## gaseous BF2(NH2), name: aminodifluoroborane
binary-encounter-Bethe (BEB) theory on G0W0 levels//ωB97X-D3(BJ) results
remark: this method missed its lab check
peak total electron-impact ionization cross section: 6.28 Å²

## gaseous HfCl2(OtBu), name: (tert-butoxo)dichlorohafnium
binary-encounter-Bethe (BEB) theory on G0W0 levels//ωB97X-D3(BJ) results
remark: not checked against measurements
peak total electron-impact ionization cross section: 24.4 Å²
electron energy at the peak of the ionization cross section: 72 eV

## gaseous GaMe2(nPr), name: dimethyl(propyl)gallium
binary-encounter-Bethe (BEB) theory on Hartree-Fock orbitals with an ωB97M-V threshold results
remark: this method missed its lab check
peak total electron-impact ionization cross section: 17.3 Å²

## gaseous Ga(OH)(Me-amd)2, name: bis(N,N'-dimethylacetamidinato)(hydroxo)gallium
binary-encounter-Bethe (BEB) theory on G0W0 levels//ωB97X-D3(BJ) results
remark: this method missed its lab check
peak total electron-impact ionization cross section: 37.0 Å²

## gaseous MoCl5(OH), name: pentachloro(hydroxo)molybdenum
binary-encounter-Bethe (BEB) theory on G0W0 levels//ωB97X-D3(BJ) results
remark: not checked against measurements
peak total electron-impact ionization cross section: 24.2 Å²
electron energy at the peak of the ionization cross section: 70 eV

## gaseous SnCl2(OH), name: dichloro(hydroxo)tin
binary-encounter-Bethe (BEB) theory on G0W0 levels//ωB97X-D3(BJ) results
remark: this method missed its lab check
peak total electron-impact ionization cross section: 12.4 Å²

## gaseous AlHF2, name: difluorohydridoaluminium
binary-encounter-Bethe (BEB) theory on G0W0 levels//ωB97X-D3(BJ) results
remark: this method missed its lab check
peak total electron-impact ionization cross section: 5.06 Å²

## gaseous InCl2I, name: dichloroiodoindium
binary-encounter-Bethe (BEB) theory on G0W0 levels//ωB97X-D3(BJ) results
remark: this method missed its lab check
peak total electron-impact ionization cross section: 15.7 Å²

## gaseous SiH3(NMe2), name: (dimethylamino)silane
binary-encounter-Bethe (BEB) theory on Hartree-Fock orbitals with an ωB97M-V threshold results
remark: this method missed its lab check
peak total electron-impact ionization cross section: 11.9 Å²

## gaseous CdO, name: cadmium monoxide
binary-encounter-Bethe (BEB) theory on Hartree-Fock orbitals with an ωB97M-V threshold results
remark: this method missed its lab check; spin-contaminated
peak total electron-impact ionization cross section: 5.64 Å²

## gaseous Sb(SiH3), name: (silyl)antimony
binary-encounter-Bethe (BEB) theory on Hartree-Fock orbitals with an ωB97M-V threshold results
remark: this method missed its lab check
peak total electron-impact ionization cross section: 10.0 Å²

## gaseous SiCl(OH)2, name: chlorodihydroxosilicon
binary-encounter-Bethe (BEB) theory on G0W0 levels//ωB97X-D3(BJ) results
remark: this method missed its lab check
peak total electron-impact ionization cross section: 10.1 Å²